- MnFe3Ni (No. 107): DFT-PBEsol net magnetic moment 1.67 μB per atom
- Rb2TeO2F4(101) surface (No. 87), 20.4 Å thick film: DFT-r2SCAN surface energy 0.12 J/m²
- stannite Cu2CdSiTe4 (I-42m), Sc substituting for Cu, 1 in 8: DFT-PBEsol (remark: doubtful: the moment doesn't fit the electron count, so bands are partly filled on this k-mesh) net spin moment of the cell 0.519 μB, largest spin moment on one atom 0.225 μB
- MnPd8 (No. 139): DFT-HSE06 density of states within about 0.2 eV of the Fermi level 0.442 states/eV per atom, spin polarisation near the Fermi level -56.79 %, largest spin moment on one atom 4.392 μB
- Ti6RuFe (I4/mmm), (100) surface, 8.5 Å film: DFT-r2SCAN surface energy 2.02 J/m²
- Ti5Se4 (No. 87), Nb_Ti (7-fold site), 1 out of 15: PET-OMAD-S (machine-learned potential) substitution energy 0.67 eV
- MgCu9In2 (No. 12), neutral B_i, 36-atom simulation cell, with respect to the elemental phases: WC (remark: doubtful: it includes the strain energy of another functional's geometry) formation energy 1.46 eV
- TiRh5(100) surface (No. 65), 7.6 Å thick film: DFT (LDA) calculated band gap 0.00 eV
- Au2Cu4Sn5Bi (No. 156), neutral V_Sn (site 3 of 5), 36-atom simulation cell, with respect to the elemental phases: DFT-r2SCAN formation energy 1.20 eV
- Pb4SeTe3 (No. 47), neutral V_Pb (site 3 of 3), calculated in a cell of 32 atoms: DFT-r2SCAN mean outward shift of the defect site's first shell of neighbours 0.003 Å, largest shift of a host atom 0.092 Å
- Mg3In2Ge3N8 (P-4), Na substituting for Mg (site 1 of 2), 1 in 6: DFT-r2SCAN calculated widest gap near the Fermi level 0.912 eV, calculated gap between filled and empty levels 0.912 eV
- YAlN2(100) surface (No. 33), 11.9 Å thick film: DFT-HSE06 ionization potential 3.68 eV